When an isolated neutral Mg–Sr atom pair (lowest electronic state found, spin-unrestricted) is calculated with scalar-relativistic r2SCAN, the expectation value of S² at a separation of 1.8 Å is 2.05, the expectation value of S² at a separation of 2 Å is 2.07, the expectation value of S² at a separation of 2.2 Å is 2.08, the expectation value of S² at a separation of 2.4 Å is 2.02, the expectation value of S² at a separation of 2.6 Å is 2.03 and the expectation value of S² at a separation of 2.8 Å is 2.03.